First-principles data

- Cs₂CuBrCl₆ [I4/mmm]: PBEsol (remark: without LO-TO splitting) top zone-centre optical mode 369 cm-1
- RuCo₂Ni₂Al₅ [Amm2]: PBEsol (remark: without LO-TO splitting) top zone-centre optical mode 415 cm-1
- YCoRuGe₂ [I-4m2]: PBEsol (remark: without LO-TO splitting) top zone-centre optical mode 317 cm-1
- Pd5Al2 [C2/c]: PET-MAD-S 1.6 (machine-learned potential) (remark: without LO-TO splitting) top zone-centre optical mode 305 cm-1
- Au₃Ag₄ [C2/m]: PBEsol (remark: without LO-TO splitting) top zone-centre optical mode 177 cm-1
- SrNi2Si [Pmmn]: PBEsol (remark: without LO-TO splitting) top zone-centre optical mode 403 cm-1
- Cd₂HgSSe₂ [P3m1]: PBEsol (remark: without LO-TO splitting) top zone-centre optical mode 254 cm-1
- WMnNi₂ [I4/mmm]: PET-OMat-S (machine-learned potential) (remark: without LO-TO splitting) top zone-centre optical mode 255 cm-1
- Fr2Pd3Te4 [Fmmm]: PET-MAD-S 1.6 (machine-learned potential) (remark: without LO-TO splitting) top zone-centre optical mode 198 cm-1
- Au₂Ag₁₂In₅ [C2/m]: PBEsol (remark: without LO-TO splitting) top zone-centre optical mode 179 cm-1
- TaMnTe2 [P21/c]: rVV10 (remark: without LO-TO splitting) top zone-centre optical mode 309 cm-1
- Hf₄C₂AsTe [P-6m2]: PBEsol (remark: without LO-TO splitting) top zone-centre optical mode 550 cm-1
- MgCd2Sn2Se5 [R3m]: MACE-MPA-0 (machine-learned potential) (remark: without LO-TO splitting) top zone-centre optical mode 232 cm-1
- Ta₆VFe [I4/mmm]: PBEsol (remark: without LO-TO splitting) top zone-centre optical mode 265 cm-1
- WRh₄Pt₄ [I4/mmm]: MACE-MPA-0 (machine-learned potential) (remark: without LO-TO splitting) top zone-centre optical mode 195 cm-1
- Fe₃N₂ [Pnma]: PBEsol (remark: without LO-TO splitting) top zone-centre optical mode 577 cm-1
- AgCuF₆ [R-3]: SevenNet-0 (machine-learned potential) (remark: without LO-TO splitting) top zone-centre optical mode 398 cm-1
- Fe₅Ge [P-3m1]: PBEsol (remark: without LO-TO splitting) top zone-centre optical mode 297 cm-1
- Cs₂SnHgBr₆ [R-3]: SevenNet-0 (machine-learned potential) (remark: without LO-TO splitting) top zone-centre optical mode 113 cm-1
- MgHf₂Ir₃ [P4/mmm]: MACE-MPA-0 (machine-learned potential) (remark: doubtful: it relaxed to a cell whose proportions differ from the given one's by over 8%; without LO-TO splitting) top zone-centre optical mode 350 cm-1
- Ga₆Te₅Se [Cm]: rVV10 (remark: without LO-TO splitting) top zone-centre optical mode 266 cm-1
- BaGa2Si2 [Cmcm]: MACE-MPA-0 (machine-learned potential) (remark: without LO-TO splitting) top zone-centre optical mode 344 cm-1
- PtNiAl₂ [Fm-3m]: PBEsol (remark: without LO-TO splitting) top zone-centre optical mode 320 cm-1
- GaAl₄As₂Sb₃ [Cm]: MACE-MPA-0 (machine-learned potential) (remark: without LO-TO splitting) top zone-centre optical mode 315 cm-1
- V5Ga3 [I-4m2]: PBEsol (remark: without LO-TO splitting) top zone-centre optical mode 333 cm-1
- MnPt₂Sn₄ [R-3m]: PET-OMat-S (machine-learned potential) (remark: without LO-TO splitting) top zone-centre optical mode 226 cm-1
- PdNi₃ [P4/mmm]: PBEsol (remark: without LO-TO splitting) top zone-centre optical mode 281 cm-1
- Fe₃Co₂Pd [P4/mmm]: PET-OMat-S (machine-learned potential) (remark: without LO-TO splitting) top zone-centre optical mode 260 cm-1
- HfTiFeIr [F-43m]: MACE-MPA-0 (machine-learned potential) (remark: without LO-TO splitting) top zone-centre optical mode 211 cm-1
- Zr₄CoPt [I422]: PET-OMat-S (machine-learned potential) (remark: without LO-TO splitting) top zone-centre optical mode 195 cm-1
- Ba₂Nb₂O₇ [C2/m]: MACE-MPA-0 (machine-learned potential) (remark: without LO-TO splitting) top zone-centre optical mode 837 cm-1
- Hf₆AlAs₂ [P-62m]: PBEsol (remark: without LO-TO splitting) top zone-centre optical mode 445 cm-1